Simulation summary

With r²SCAN+rVV10, we obtain for a C atom (bonded to 3 H and N; one of 2 alike) of intact adsorbed AlH3(NEtMe2) on α-cristobalite SiO2(101) with 4.9 single silanols per nm² (coverage 0.61 per nm²) a shortest bond length C-H of 1.09 Å, a longest bond length C-H of 1.10 Å, a bond length C-N of 1.47 Å and a height above the adsorbate-free surface's top heavy atom of 3.6 Å.